Y3Co8Ge [P63/mmc], compare: mixture | LDA | DFT-LDA atomic volume 13.40 A^3/atom | formation energy in the local density approximation -0.301 eV/atom | maximum local magnetic moment (LDA) 0.56 Bohr magnetons
WC-type MoN [P-6m2], (10-10) surface | the study of adsorption in HSE06+D4 (starting from r2SCAN's structures) | HSE06-D4 adsorption energy of CO -1.85 eV
ruthenium osmium telluride (RuOsTe₄) [P2₁2₁2] | r2SCAN+rVV10 | volume per atom 22.9 A^3/atom
zinc tungsten oxide (Zn₃WO₆) [C2/c] | r2SCAN+rVV10 | volume per atom 11.2 A^3/atom
platinum rhenium nitride (PtReN₂) [P6₃/mmc] | PBEsol | K0 339 GPa
scandium aluminum oxide (ScAl₇O₁₂) [Pc] | r2SCAN | calculated electronic band gap 5.81 eV
palladium iridium oxide (PdIr₂O₆) [P4₂/mnm], (112) surface | r2SCAN | work function Φ 6.24 eV
ScGaO3 [P63/mmc] | HSE06 | calculated minimum direct energy gap 4.80 eV | calculated E_gap with SO coupling 4.70 eV | D_calc 4.92 g/cm³ | signed distance to the hull of all other phases (positive above) 12 meV/atom
Ag3Fe3Ga2Se8 [P-4], (111) surface, slab: large | r2SCAN | DFT-r2SCAN CO adsorption energy -0.76 eV
MnSbF9 [P-3] | r2SCAN+rVV10 | volume per atom 12.5 A^3/atom
RaGe₄O₉ [Pna2₁] | r2SCAN | enthalpy of formation -2.07 eV/atom
ZnMnO2 [R-3m] | r2SCAN+U | volume per atom 10.3 A^3/atom
KNa7Pt8As8S16 [P1], (10-1) surface, against: InP | band alignment in G0W0 (on r2SCAN's bands) (remark: a learned potential puts a cut that couldn't be used 0.08 J/m² lower) | ionization energy (G0W0) 6.25 eV | G0W0 electron affinity 3.50 eV | conduction-band discontinuity ΔEC with respect to InP (one-shot GW) 1.03 eV | G0W0 valence band offset (hole barrier) from InP 0.27 eV | G0W0 limiting barrier height from InP 0.27 eV
calcium thorium silicide (CaThSi₂) [C2/c] | r2SCAN | volume per atom 24.0 A^3/atom
B2 RhAl [Pm-3m] | r2SCAN | D_calc 8.17 g/cm³ | cohesive energy per atom 5.68 eV/atom | DOS(EF) 0.217 per eV per atom [experimental value: density = 8.1 g/cm³ (X-ray)]
Mg3Rh2Cu2CdSb4 [Pm], (101) surface | r2SCAN (remark: on the Sb side of (101), nearest to Rh) | activation barrier Ea for dissociative adsorption of H₂(g) calculated with the r2SCAN functional 0.26 eV
Hf2WO6F2 [Cmm2] | derived from the study of a defect (r2SCAN, against HSE06's band edges), and from the study of self-trapping (r2SCAN, with the carrier's self-interaction removed) | energy to replace an electron hole with H⁺ -1.42 eV
indium titanium nitride (InTi₄N₅) [R3̄m] | r2SCAN | D_calc 6.18 g/cm³ | signed distance to the hull of all other phases (positive above) 153 meV/atom | cohesive energy per atom 5.95 eV/atom | DOS(EF) 0.36 per eV per atom
lead bismuth telluride (Pb₃₁BiTe₃₂) [Pm3̄m] | r2SCAN+rVV10 (remark: the magnetic order is undecided) | maximum magnetic moment on an individual atom 0.07 Bohr magnetons | saturation magnetic polarisation Js 0.00 T | absolute spin polarisation at the Fermi level 10 % | E(lowest non-FM order) − E(FM) 1 meV per magnetic atom
hafnium nickel boride (HfNiB) [Pnma], (210) surface, no spin | r2SCAN | specific surface energy 2.35 J m⁻²
Ti2V10W3Ag5 [P4/mmm], (001) surface | PBEsol | specific surface energy 1.11 J m⁻²
Y2HfRu [Pnma] | SCAN | calculated electronic band gap 0.00 eV
IrCu2Be15 [Imm2] | r2SCAN | D_calc 4.90 g/cm³ | cohesive energy per atom 4.20 eV/atom | DOS(EF) 0.152 per eV per atom
Ba7Nb28O43 [P2/m] | r2SCAN (remark: the magnetic order is undecided) | maximum magnetic moment on an individual atom 0.38 Bohr magnetons | saturation magnetic polarisation Js 0.00 T | absolute spin polarisation at the Fermi level 0.00 %
C54 TiGe₂, (001) surface | r2SCAN | work function Φ 4.17 eV
In3W2O4 [P21/m] | r2SCAN+rVV10 | calculated electronic band gap 0.00 eV
X2-Y₂SiO₅, carriers: electrons | HSE06 with spin-orbit coupling where it matters, at 300 K | density of states effective mass for electrons mde with the HSE06 hybrid functional 0.56 mₑ
Sn₄Ni₂Co₂VNb₃ [Cmm2] | r2SCAN | D_calc 8.24 g/cm³ | signed distance to the hull of all other phases (positive above) 43 meV/atom | cohesive energy per atom 4.85 eV/atom | DOS(EF) 0.33 per eV per atom
CoBa₂SbO₆ [C2/m] | r2SCAN+U | magnetic moment per atom 0.00 μB per atom
Ti-Ir-Au-Al compound Ti₂Ir₂Au₂Al [I4/mmm] | r2SCAN | enthalpy of formation -0.77 eV/atom
ScTlB [R-3m], (0001) surface | r2SCAN | specific surface energy 0.61 J m⁻²
RbKCu2Te2 [P2/m] | HSE06 with spin-orbit coupling | offset of the lowest direct bandgap above the fundamental bandgap (HSE06 hybrid functional with spin–orbit interaction) 0.00 eV | spin–orbit lowering of the HSE06 gap Eg 0.01 eV